| formula | symmetry | system | functional | intrinsic resistivity at 300 K [μΩ cm] |
|---|---|---|---|---|
| tetragonal Mg3RuSc2 | P4/mmm, No. 123 | - | PBEsol | 9.7 |
| V2PdN | P63/mmc | on the lattice of Ti2PdN | r2SCAN | 28.4 |